DFT results

tetragonal Na3PS4 by DFT (r2SCAN) (remark: the highest of several in any direction) → longitudinal optical phonon frequency at the Γ point 558 cm^-1
HoPO4 in I4_1/amd, no. 141 by r2SCAN+D3 (remark: the highest of several in any direction) → longitudinal optical phonon frequency at the Γ point 1195 cm^-1
spinel HgCr2S4 by r2SCAN+rVV10 (remark: the highest of several; with HSE06's ε∞) → longitudinal optical phonon frequency at the Γ point 382 cm^-1
ZnO by r2SCAN+D3 (remark: the highest of several in any direction) → longitudinal optical phonon frequency at the Γ point 574 cm^-1; vs experiment: zone-centre LO phonon = 580 cm⁻¹ (wurtzite, single crystal, E1, Raman)
BiTeI in P3m1, no. 156 by PBE+D3 (remark: the highest of several in any direction) → longitudinal optical phonon frequency at the Γ point 153 cm^-1
spinel Co3O4 by B3LYP (remark: the highest of several) → longitudinal optical phonon frequency at the Γ point 713 cm^-1
ZnWO4 in P2/c by HSEsol (remark: the highest of several in any direction) → longitudinal optical phonon frequency at the Γ point 937 cm^-1
powellite (CaMoO4) by HSEsol (remark: the highest of several in any direction) → longitudinal optical phonon frequency at the Γ point 955 cm^-1